Simulation summary

1. hexagonal Ga3 Ge2 Sc3 Zn1 (P-62m, no. 189): r²SCAN volume-normalized absorption cross section of a small nanosphere in water (400–700 nm) 11 μm²/μm³, volume-normalized absorption cross section of a small nanosphere in water (700–1350 nm) 3.4 μm²/μm³
2. orthorhombic Au5 Cu1 Ga2 (Pbam, no. 55): r²SCAN volume-normalized absorption cross section of a small nanosphere in water (400–700 nm) 17 μm²/μm³, volume-normalized absorption cross section of a small nanosphere in water (700–1350 nm) 3.3 μm²/μm³